Calculated properties

Calculations on monoclinic AlGa$_{4}$InNAs$_{5}$ [Cm, #8] with PET-OMat-S (machine-learned potential) yield a G$_{H}$ of 38.75 GPa, a Young's modulus E in the Hill approximation of 97.01 GPa, a ν (Hill average) of 0.252, a Vickers hardness (empirical model) of 5.851 GPa, a v$_{L}$ (polycrystal) of 4.815 km s⁻¹ and a transverse sound velocity v$_{t}$ of the polycrystalline aggregate of 2.773 km s⁻¹.
With PET-MAD-S 1.6 (machine-learned potential), we obtain for trigonal In$_{2}$Ag$_{2}$MgSr [P-3m1, #164] a G$_{H}$ of 18.65 GPa, a Young's modulus E in the Hill approximation of 49.41 GPa, a stiffness matrix element C11 of 96.78 GPa, a stiffness matrix element C12 of 50.70 GPa, a stiffness matrix element C13 of 23.24 GPa and a stiffness matrix element C33 of 59.07 GPa.
Calculations on orthorhombic Ba$_{5}$SSe$_{4}$ [Immm, #71] with PET-OMat-S (machine-learned potential) yield a G$_{H}$ of 21.30 GPa, a Young's modulus E in the Hill approximation of 53.44 GPa, a ν (Hill average) of 0.254, a v$_{L}$ (polycrystal) of 3.713 km s⁻¹, a transverse sound velocity v$_{t}$ of the polycrystalline aggregate of 2.131 km s⁻¹ and a Debye temperature from elastic constants of 212.2 K.
Calculations on Y6Zn2Al3In [I4mm] with PET-OMat-S (machine-learned potential) yield a G$_{H}$ of 32.23 GPa, a Young's modulus E in the Hill approximation of 82.20 GPa, an ω$_{max}$(Γ) of the simulation cell of 257.5 cm^-1, a mixing energy relative to Y$_{3}$ZnAl$_{2}$ and Y$_{3}$ZnIn$_{2}$ in the P4/mmm structure of 6.419 meV/atom, a ν (Hill average) of 0.275 and a v$_{L}$ (polycrystal) of 4.559 km s⁻¹.